First-principles data

In experiments on SnO2 (P42/mnm), the ionisation energy is 8.6 eV. At the DFT-r2SCAN level, the (023) surface of alpha-PbO2-type SnO2 (Pbcn) (ending in Sn0.25O0.5 (out of SnO2) over Sn0.75O1.5 (out of SnO2) and SnO2, from the bulk band edges) shows an E_vac − E_VBM of 7.60 eV.

According to DFT-r2SCAN, the (001) surface of CaNiGa6 (P4/mmm) (ending in Ga over 2 Ga) has a vacuum work function of 4.73 eV.